DFT results

| crystal | space group | system | theory | remark | result | expt. |
|---|---|---|---|---|---|---|
| ZrAlB4 | Pmmm, orthorhombic | Cd replacing Al, under +1% of biaxial strain in the (001) plane ({10-10} on the underlying hexagonal axes), 25% Cd | LDA | - | density of states within about 0.4 eV of the Fermi level 0.166 states/eV per atom | - |
| FeIn2S4 | I4_1/amd, tetragonal | Au replacing Fe, 1 in 4 | PBE | - | substitution energy 0.5 eV | - |
| RuO2 | P4_2/mnm, tetragonal | F replacing O, 1 in 16 | SevenNet-0 (machine-learned potential) | - | substitution energy -0.7 eV | - |
| Pd2GaSb | Pmn21 | (100) surface, 3.7 Å film | MACE-MPA-0 (machine-learned potential) | - | surface energy 0.7 J/m2 | - |
| W5Au3 | Im-3m, cubic | - | PET-OMat-S (machine-learned potential) | - | highest zone-centre vibration of the computed cell 179.9 cm⁻¹ | - |
| Pd6Si2Ge | P-6 | - | AM05 | - | volume 14 Å³/atom | - |
| SiGe | Pm, monoclinic | In replacing Si (next to 4 Ge), 1 in 16 | PET-OMAD-S (machine-learned potential) | - | substitution energy 0.7 eV | - |
| InGaPAs | P3m1, trigonal | Si replacing P (next to 3 Ga and 1 In), 25% Si | PBE | - | computed gap between filled and empty levels 0.000 eV | - |
| MgZn4O5 | R3m | neutral Zn vacancy (site 2 of 4), 30-atom cell | rSCAN | - | net spin moment of the cell 1.932 μB; largest spin moment on one atom 0.250 μB | - |
| GaP | - | Al replacing Ga, 1 in 16 | HSE06@PBE | doubtful: the k-points may have missed a band edge, or a crossing of bands | computed widest gap near the Fermi level 2.285 eV; computed gap between filled and empty levels 2.285 eV | undoped GaP (zincblende, F-43m): band gap 2.27 eV (300 K) |
| GaAlNAs | P3m1, trigonal | - | PBEsol | - | energy of formation -0.4 eV/atom | - |
| Ga2AlB2P5 | R3m, rhombohedral | - | PET-OMat-S (machine-learned potential) | without LO-TO splitting | top optical phonon 749 cm-1 | - |
| YLuV2O8 | I-4m2, tetragonal | (100) slab, 3.6 Å film | PBE | - | electron affinity 3.8 eV | - |
| HfO2 | - | film, in (001) orientation,, about 10 Å thick, with Se for the outermost O | LDA | - | ionization energy 6.4 eV | - |
| Ga3Te2Se | - | atomically thin sheet | HSE06 | - | electron affinity 3.2 eV | - |
| Fe3Ge | - | film, in (111) orientation,, about 8 Å thick | PBE | - | density of states within about 0.2 eV of the Fermi level 0.666 states/eV per atom; spin polarisation near the Fermi level -53.38 %; largest spin moment on one atom 2.305 μB | - |
| Ag5Al | P2/m, monoclinic | - | PBE | - | mean distance from Ag to its 12 nearest neighbours 2.917 Å | - |
| TiCoSi | P-62m, hexagonal | (10-10) slab, 10.3 Å film | PBEsol | - | net moment 0.1 μB/atom | - |
| Sc5AlN6 | C2/m, monoclinic | - | PBE | - | lattice constant a 9.945 Å; lattice constant b 4.481 Å; lattice constant c 6.293 Å; density 4.190 g/cm³; mean distance to the nearest neighbour 2.189 Å; β of the conventional cell 108.4 ° | - |
| 1T-TiSe2 | P-3m1, trigonal | neutral vacancy on the Se sublattice, under -3.6% of biaxial strain in the (0001) plane, 27-atom cell, Ti-rich | rev-vdW-DF2 | doubtful: it includes the strain energy of another functional's geometry | defect formation energy 0.7 eV | - |
| HfTaSe4 | P2/m | sheet, 3 layers | PBE+D3(BJ) | - | mean distance to the nearest neighbour 2.615 Å; height between the outermost atoms 15.48 Å; mean spacing of the layers 6.095 Å | - |
| MoSe2 | - | P replacing Se in a sheet, 1 in 24 | PBEsol | doubtful: the moment doesn't fit the electron count, so bands are partly filled on this k-mesh | net spin moment of the cell 0.501 μB; largest spin moment on one atom 0.060 μB | - |
| Gd2Bi4O8ICl | I4/mmm, tetragonal | - | PBEsol | - | net moment 0.9 μB/atom | - |
| MnCo2 | P-3m1, trigonal | Ni replacing Mn, 1 in 9 | LDA | - | lattice constant a 2.394 Å; lattice constant c 5.874 Å; mean distance from the doped site to its 12 nearest neighbours 2.404 Å; change in volume per atom -0.084 % | - |
| In4P3As | Cm | (010) surface, 10.5 Å film | r2SCAN | - | mean distance to the nearest neighbour 2.543 Å; distance between the film's outermost nuclei 9.055 Å; shortest distance between two atoms 2.488 Å | - |
| InAlAsP | Cm, monoclinic | - | r2SCAN | - | mean electron mass 0.15 m_e | - |
| BaSnS2 | P21/c | - | HSE06@PBE | - | computed smallest direct gap 2.462 eV | band gap 2.4 eV (monoclinic) |
| CuAl2-type Zr2Rh | - | (101) slab, 8.4 Å film | PET-MAD-S 1.6 (machine-learned potential) | - | surface energy 1.9 J/m2 | - |
| TiVSi4 | F222, orthorhombic | - | PBE | - | energy of formation -0.5 eV/atom | - |
| In6AlP7 | I-4m2, tetragonal | neutral vacancy on the P sublattice (site 3 of 4), 28-atom cell, from the pure elements | PBE+D3 | doubtful: it includes the strain energy of another functional's geometry | defect formation energy 2.7 eV | - |
| La4BiSb | I4mm, tetragonal | (100) slab, 4.7 Å film | PBE | - | surface energy 0.8 J/m2 | - |
| Pb3Sn3S3TeSe2 | Cm, monoclinic | - | PBEsol | - | highest zone-centre vibration of the computed cell 180.2 cm⁻¹; energy of mixing from PbSnSSe and PbSnSTe in the R3m structure 6.762 meV/atom | - |